* indium gallium zinc oxide (P2/m), complex formed by a Sn-for-Ga substitution and an interstitial F atom (Sn_Ga–Fᵢ), Ga and Zn ordered in rows, charge +1, spin 1/2, about Cs symmetry, nucleus: In with 6 O at 2.16 to 2.26 Å, 5.15 Å from the atom with the most spin: PBEsol on HSE06 geometries quadrupole coupling eQVzz/h of ¹¹⁵In 202 MHz, net spin on the atom (in its Voronoi cell) -0.001 electrons
* bixbyite indium sesquioxide, complex formed by a F-for-O substitution and an In-site vacancy (F_O–V_In), charge -1, spin 1/2, on the In site with 6 O at a mean 2.19 Å, about C1 symmetry, nucleus: In with 6 O at 2.13 to 2.26 Å, 4.76 Å from the atom with the most spin: DD-PBE0 on HSE06 geometries (remark: this charge is never the stable one) quadrupole coupling eQVzz/h of ¹¹⁵In -89.9 MHz, net spin on the atom (in its Voronoi cell) 0.001 electrons